Simulation summary

We ran DFT (r2SCAN) on a defect pair of an O vacancy and Al incorporated on the Hf sublattice in HfO2 (hafnia) [Pca21] and found that its Eb (energy cost of separating the pair) for (Al_Hf–V_O)[+2] formed from Al_Hf[0] + V_O[+2] is 0.90 eV, its Eb (energy cost of separating the pair) for (Al_Hf–V_O)[+1] formed from Al_Hf[−1] + V_O[+2] is 1.19 eV, its Eb (energy cost of separating the pair) for (Al_Hf–V_O)[0] formed from Al_Hf[−1] + V_O[+1] is 0.89 eV, its Eb (energy cost of separating the pair) for (Al_Hf–V_O)[−1] formed from Al_Hf[−1] + V_O[0] is 0.34 eV and its Eb (energy cost of separating the pair) for (Al_Hf–V_O)[−3] formed from Al_Hf[−1] + V_O[−2] is -0.31 eV.